Calculated properties

ZrPt (space group Cmcm) (temperature: 1200) was studied in PET-MAD, by classical dynamics at 300 K, where its coefficient of linear thermal expansion (CLTE) at room temperature from MD simulations using a universal machine-learning potential equals 8.9 10⁻⁶/K.
Within PET-MAD, by classical dynamics at 300 K, NiZnGa (space group P4₂/mmc) (temperature: 1600) is found to have a coefficient of linear thermal expansion (CLTE) at room temperature from MD simulations using a universal machine-learning potential of 12.4 10⁻⁶/K.
ZrSi₂ (zirconium disilicide) (space group Cmcm) (temperature: 1600) was studied in PET-MAD, by classical dynamics at 300 K, where its coefficient of linear thermal expansion (CLTE) at room temperature from MD simulations using a universal machine-learning potential equals 11.0 10⁻⁶/K.
Within PET-MAD, by classical dynamics at 300 K, Zr₂Zn₂In (space group Cmmm) (temperature: 1200) is found to have a coefficient of linear thermal expansion (CLTE) at room temperature from MD simulations using a universal machine-learning potential of 14.1 10⁻⁶/K.